First-principles data

compound; system; functional; remark; stable charge with the Fermi level at the VBM of Al0.25Ga0.75N [e]; stable charge with the Fermi level at the CBM of Al0.25Ga0.75N [e]
Si replacing a dangling-bond Al atom whose three back-bonds go to N, near the Si3N4/Al0.25Ga0.75N interface on the polar faces of Al0.25Ga0.75N; 0.7 Å from interface 1 on the Al0.25Ga0.75N side, metal-face Al0.25Ga0.75N(0001) in contact with Si3N4; hybrid DFT (HSE06); "one site in one model; shallow levels aren't counted; the defect moves or rebonds away from this site"; 2; 0.00
N on O's site near the interface of SiO2 on the polar faces of Al0.25Ga0.75N; 1.2 Å into the amorphous SiO2 from interface 2, the N face, (000-1), of Al0.25Ga0.75N against SiO2, at a site bonded to 2 Si; TASK; "one site in one model; shallow levels aren't counted; includes a wider rearrangement of the stack"; 2; -1
O vacancy with 2 N in place of 2 O beside it near the interface of Al2O3 on Al0.25Ga0.75N(0001); Al0.25Ga0.75N(0001)/a-Al2O3, Ga face, interface 1, distance 0.8 Å into a-Al2O3; TASK; "one site in one model; shallow levels aren't counted"; 1; -2